Calculated properties

[r²SCAN] Gd2Th3O9 (P-3m1): density = 9.44 g/cm³, energy above competing phases = 35 meV/atom, cohesive energy = 7.66 eV/atom
[HSE] rhombohedral LiErS2 (No. 166) (remark: 4f levels left out): computed least direct gap = 3.96 eV
[r²SCAN] rhombohedral KIrF6 (No. 148): energy of formation = -2.14 eV/atom
[r²SCAN] BaPrNi2O6 (R-3) (remark: 4f levels left out): computed band gap = 1.11 eV
[r²SCAN] rhombohedral Co2Rh4ZnGa (No. 166): density = 10.56 g/cm³, energy above competing phases = 73 meV/atom, cohesive energy = 4.71 eV/atom, states at Fermi level = 1.06 per eV per atom
[r²SCAN] LiVIr2 (Fm-3m): energy of formation = -0.56 eV/atom
[r²SCAN+rVV10] tetragonal Ag2WTe4 (No. 121): net moment = 0.00 μB/atom
[r²SCAN] rhombohedral Li3Ni4IrGa2 (No. 166): computed band gap = 0.00 eV
[r²SCAN+U+rVV10] trigonal RbVMoCl6 (No. 149): net moment = 0.00 μB/atom
[r²SCAN+U] hexagonal Ba2MnTcO6 (No. 187): volume = 14.3 Å³/atom
[r²SCAN+rVV10] RbNa3Pt2C4 (C2): computed least direct gap = 0.43 eV
[r²SCAN] orthorhombic GdYCu4 (No. 44): largest atomic moment = 7.12 μB, size of the spin polarisation at Fermi level = 4 %